Calculated properties

Calculations on an O atom (neighbours Zn at 1.95 Å (which has 4 O), In at 2.16 Å (5 O), In at 2.17 Å (6 O), In at 2.47 Å (5 O)) in amorphous indium zinc oxide with an atomic In:Zn ratio of 5:1 (defect-free quenched configuration #5, spectral broadening 1 eV, measured ZnO peak used as the energy calibration standard) with LAK with a full core hole on r2SCAN geometries (remark: such values missed their lab check; a learned potential made the glass) yield an O K-edge absorption threshold (taken at a cross-section of 0.25 Mb) of 531.65 eV, an O K-edge XAS centroid (528–548 eV) of 538.21 eV, an O K-edge XANES peak energy (peak 1 of 3) of 534.0 eV, an energy of the 2nd of 3 maxima in the oxygen K-edge X-ray absorption spectrum of 538.5 eV and an O K-edge XAS peak energy E_peak (3rd of 3) of 546.7 eV. With r2SCAN with half a core hole, we obtain for an O atom (of a hydroxyl; neighbours Zn at 1.97 Å (which has 4 O), Zn at 2.08 Å (5 O), Zn at 2.21 Å (5 O); H at 0.976 Å; 0.98 Å from the defect) at interstitial H (charge +1; as a hydroxyl; nearest metals Zn at 2.4 Å, Zn at 2.5 Å, Zn at 2.5 Å, Zn at 2.7 Å and In at 3.2 Å) in amorphous In-Ga-Zn-O (In:Ga:Zn = 1:1:4) (1 eV smearing, energy calibration from the experimental ZnO peak position) (remark: such values missed their lab check; a learned potential made the glass) an O K-edge absorption threshold (taken at a cross-section of 0.25 Mb) of 533.74 eV, an O K-edge XAS centroid (528–548 eV) of 539.80 eV, an O K-edge XANES peak energy (peak 1 of 2) of 537.1 eV and an energy of the 2nd of 2 maxima in the oxygen K-edge X-ray absorption spectrum of 540.4 eV. With LAK with a full core hole on r2SCAN geometries, we obtain for an O atom (neighbours In at 1.97 Å (which has 4 O), Zn at 2.01 Å (4 O), In at 2.07 Å (5 O)) in InGaZnO₄ (amorphous, low density, 5.24 g/cm³) (defect-free quenched configuration #7, spectral broadening 1 eV, measured ZnO peak used as the energy calibration standard) (remark: such values missed their lab check; a learned potential made the glass) an O K-edge absorption threshold (taken at a cross-section of 0.25 Mb) of 530.71 eV, an O K-edge XAS centroid (528–548 eV) of 538.55 eV, an O K-edge XANES peak energy (peak 1 of 4) of 532.3 eV, an energy of the 2nd of 4 maxima in the oxygen K-edge X-ray absorption spectrum of 535.4 eV, an O K-edge XAS peak energy E_peak (3rd of 4) of 537.8 eV and a photon energy of the 4th of 4 absorption maxima at the oxygen K edge of 546.8 eV. Calculations on an O atom (neighbours Ga at 1.83 Å (which has 4 O), Ga at 1.89 Å (4 O), Ga at 2.14 Å (5 O); 1.45 Å from the defect) at an O vacancy (charge +2; the missing O was bonded to 1 In and 2 Ga; nearest metals Ga at 1.7 Å, Ga at 2.3 Å, In at 2.5 Å, Ga at 3.0 Å and Ga at 3.2 Å) in amorphous indium gallium oxide with an atomic In:Ga ratio of 1:5 (1 eV smearing, energy calibration from the experimental ZnO peak position) with r2SCAN with a full core hole (remark: such values missed their lab check; a learned potential made the glass) yield an O K-edge absorption threshold (taken at a cross-section of 0.25 Mb) of 532.09 eV, an O K-edge XAS centroid (528–548 eV) of 538.71 eV, an O K-edge XANES peak energy (peak 1 of 3) of 533.9 eV, an energy of the 2nd of 3 maxima in the oxygen K-edge X-ray absorption spectrum of 539.9 eV and an O K-edge XAS peak energy E_peak (3rd of 3) of 546.4 eV. With r2SCAN with a full core hole, we obtain for an O atom (neighbours Zn at 1.91 Å (which has 4 O), Zn at 1.93 Å (4 O), In at 2.10 Å (6 O)) in amorphous indium zinc oxide with an atomic In:Zn ratio of 2:1 (defect-free quenched configuration #5, spectral broadening 1 eV, measured ZnO peak used as the energy calibration standard) (remark: such values missed their lab check; a learned potential made the glass) an O K-edge absorption threshold (taken at a cross-section of 0.25 Mb) of 531.35 eV, an O K-edge XAS centroid (528–548 eV) of 538.41 eV, an O K-edge XANES peak energy (peak 1 of 4) of 535.1 eV, an energy of the 2nd of 4 maxima in the oxygen K-edge X-ray absorption spectrum of 536.7 eV, an O K-edge XAS peak energy E_peak (3rd of 4) of 540.7 eV and a photon energy of the 4th of 4 absorption maxima at the oxygen K edge of 543.7 eV. With r2SCAN with half a core hole, we obtain for an O atom (neighbours Ga at 1.81 Å (which has 4 O), Ga at 1.88 Å (5 O), Zn at 2.07 Å (5 O)) in amorphous In-Ga-Zn oxide (In:Ga:Zn = 1:4:1) (defect-free, quenched sample 5, 1 eV broadening, energy scale calibrated to ZnO's measured peak) (remark: such values missed their lab check; a learned potential made the glass) an O K-edge absorption threshold (taken at a cross-section of 0.25 Mb) of 532.32 eV, an O K-edge XAS centroid (528–548 eV) of 539.30 eV, an O K-edge XANES peak energy (peak 1 of 4) of 534.6 eV, an energy of the 2nd of 4 maxima in the oxygen K-edge X-ray absorption spectrum of 537.8 eV, an O K-edge XAS peak energy E_peak (3rd of 4) of 541.8 eV and a photon energy of the 4th of 4 absorption maxima at the oxygen K edge of 545.2 eV. Calculations on an O atom (neighbours In at 2.14 Å (which has 6 O), In at 2.16 Å (6 O), In at 2.16 Å (6 O), In at 2.20 Å (6 O)) in amorphous-phase In₂O₃ (defect-free quenched configuration #5, spectral broadening 1 eV, measured ZnO peak used as the energy calibration standard) with r2SCAN with half a core hole (remark: such values missed their lab check; a learned potential made the glass) yield an O K-edge absorption threshold (taken at a cross-section of 0.25 Mb) of 532.09 eV, an O K-edge XAS centroid (528–548 eV) of 538.32 eV, an O K-edge XANES peak energy (peak 1 of 2) of 534.2 eV and an energy of the 2nd of 2 maxima in the oxygen K-edge X-ray absorption spectrum of 539.5 eV. Calculations on an O atom (neighbours Ga at 1.82 Å (which has 4 O), In at 2.11 Å (6 O), In at 2.22 Å (6 O)) in amorphous In-Ga-Zn-O (In:Ga:Zn = 3:2:1) (defect-free quenched configuration #7, spectral broadening 1 eV, measured ZnO peak used as the energy calibration standard) with r2SCAN with a full core hole (remark: such values missed their lab check; a learned potential made the glass) yield an O K-edge absorption threshold (taken at a cross-section of 0.25 Mb) of 531.73 eV, an O K-edge XAS centroid (528–548 eV) of 538.38 eV, an O K-edge XANES peak energy (peak 1 of 3) of 533.3 eV, an energy of the 2nd of 3 maxima in the oxygen K-edge X-ray absorption spectrum of 537.6 eV and an O K-edge XAS peak energy E_peak (3rd of 3) of 545.5 eV.